Calculated properties

- In2CuPSe2 (space group I-4m2): WC (remark: doubtful: it includes the strain energy of another functional's geometry) E_form -0.33 eV/atom
- Mg2PbHg4S7 (space group R3m): DFT-LDA (remark: doubtful: it includes the strain energy of another functional's geometry) E_form -0.75 eV/atom
- silver lutetium telluride AgLuTe2 (space group R-3m): PET-OMAD-S+D3(BJ) (machine-learned potential) E_form -0.62 eV/atom
- ZnB2SiO6 (space group R-3): DFT (PBEsol) E_form -2.36 eV/atom
- CrNi2AuN (space group P4/mmm): PET-OMat-S (machine-learned potential) (remark: not the ground state) E_form -0.13 eV/atom
- ZnPb3SSe3 (space group Cm): rSCAN (remark: doubtful: it includes the strain energy of another functional's geometry) E_form -0.64 eV/atom
- Co-Al-Pb compound CoAlPb (space group Pnma): PET-OMat-S (machine-learned potential) E_form 0.05 eV/atom
- Pd2LaSbAs (space group P4/nmm): AM05 (remark: doubtful: it includes the strain energy of another functional's geometry) E_form -0.96 eV/atom
- CdPb2STe2 (space group I4/mmm): SevenNet-0 (machine-learned potential) E_form -0.40 eV/atom
- TaW2Ge (space group Ama2): AM05 (remark: doubtful: it includes the strain energy of another functional's geometry) E_form -0.07 eV/atom
- Co-Ag-Cu compound CoAgCu6 (space group P2/m): r2SCAN meta-GGA E_form 0.14 eV/atom
- CuMgPI (space group Pmm2): SCAN (remark: doubtful: it includes the strain energy of another functional's geometry) E_form -0.37 eV/atom
- Ca4AgAu2Bi (space group R-3m): PET-OMat-S (machine-learned potential) E_form -0.69 eV/atom
- tantalum gold carbide Ta2Au2C (space group R-3m): RPA@r2SCAN E_form -0.39 eV/atom
- NaBe2Zn2P3 (space group R3m), R3m order with 67% unlike pairs: DFT-LDA (remark: doubtful: it includes the strain energy of another functional's geometry) E_form -0.25 eV/atom
- Li-Pt-Ni-Ga compound LiPtNiGa (space group F-43m): DFT-LDA E_form -0.58 eV/atom
- CuLuP2Se6 (space group P-31c): r2SCAN+D3(BJ) E_form -0.62 eV/atom
- barium strontium mercury phosphide BaSrHgP2 (space group Cmc2_1): r2SCAN meta-GGA E_form -1.02 eV/atom
- Ta-Mo compound Ta3Mo4 (space group R3m): r2SCAN meta-GGA E_form -0.14 eV/atom
- europium nickel germanide EuNiGe3 (space group I4mm): MACE-MPA-0 (machine-learned potential) E_form -0.54 eV/atom
- gallium scandium aluminum oxide Ga2ScAlO6 (space group C2/m): r2SCAN meta-GGA E_form -2.66 eV/atom
- hafnium cobalt nickel silicide HfCoNiSi2 (space group Cccm): AM05 (remark: doubtful: it includes the strain energy of another functional's geometry) E_form -0.84 eV/atom
- CSe2 (space group P-3m1): SOGGA11 (remark: doubtful: it includes the strain energy of another functional's geometry) E_form 1.48 eV/atom
- SrNa2SiTe4 (space group I222): r2SCAN meta-GGA E_form -0.97 eV/atom
- tantalum carbide Ta3C (space group Cmcm): DFT (PBEsol) E_form -0.13 eV/atom
- Al2RhIr2MnZr2 (space group P-4m2): r2SCAN-L (remark: doubtful: it includes the strain energy of another functional's geometry) E_form -0.81 eV/atom
- SiS2 (space group Pa-3): DFT-LDA E_form -0.40 eV/atom; vs lab value: SiS2 (Ibam): formation enthalpy = -250.6 kJ/mol, or -0.8658 eV/atom (298 K)
- CoRh (space group P4/nmm): HSE06 hybrid DFT (remark: doubtful: it includes the strain energy of another functional's geometry) E_form -0.07 eV/atom
- zirconium iridium silicide Zr2IrSi2 (space group Immm): TPSS (remark: doubtful: it includes the strain energy of another functional's geometry) E_form -1.07 eV/atom
- ZrNbTiS3Se3 (space group R3): rev-vdW-DF2 E_form -1.26 eV/atom
- TaIrCo6 (space group P4/mmm): r2SCAN meta-GGA (remark: doubtful) E_form 0.01 eV/atom
- V-Cr-Mn compound V5CrMn6 (space group Immm): MACE-MPA-0 (machine-learned potential) E_form -0.26 eV/atom